Computed values

gaseous Ir(MeCp)(CO)2, name: dicarbonyl(methylcyclopentadienyl)iridium
functional: r2SCAN-D4//ωB97X-D3(BJ)
remark: not checked against measurements
ionization energy without geometry relaxation: 7.49 eV
adiabatic ionization potential: 7.26 eV
adiabatic electron affinity (AEA): 0.45 eV
VDE (anion): 1.32 eV

gaseous Cr(CO)4, name: tetracarbonylchromium
functional: PBE0-D3(BJ)//ωB97X-D3(BJ)
ionization energy without geometry relaxation: 8.03 eV

gaseous HfCl(OEt), name: chloro(ethoxo)hafnium
functional: ωB97M-V//ωB97X-D3(BJ)
remark: not checked against measurements; the spin-orbit correction may lower a closed shell slightly too much
ionization energy without geometry relaxation: 7.41 eV
adiabatic ionization potential: 6.89 eV
vertical first electron affinity: 0.48 eV
adiabatic electron affinity (AEA): 0.66 eV

gaseous Al(NMe2)2, name: bis(dimethylamido)aluminium
functional: r2SCAN-D4//ωB97X-D3(BJ)
remark: not checked against measurements
ionization energy without geometry relaxation: 7.17 eV
adiabatic ionization potential: 6.43 eV
vertical first electron affinity: 0.63 eV
adiabatic electron affinity (AEA): 1.04 eV
VDE (anion): 1.33 eV